DFT results

formula & system & theory & remark & log10 rate constant for passage through the transition state (s⁻¹, T = 25 °C) & log10 rate constant for passage through the transition state (s⁻¹, T = 250 °C) & log10 rate constant for passage through the transition state (s⁻¹, T = 600 °C) \\
\hline
Si(110), with one H on each top Si atom & etch step (*Si)(*SiH)SiF2 → the surface without it + SiF2(g) (SiF2 leaving; once the site has reacted with 1 HF), 1.25 nm² cell & transition-state theory on rev-vdW-DF2//r²SCAN+rVV10 & r2SCAN+rVV10 missed its lab check on barriers & -18.2 & -4.5 & 2.9 \\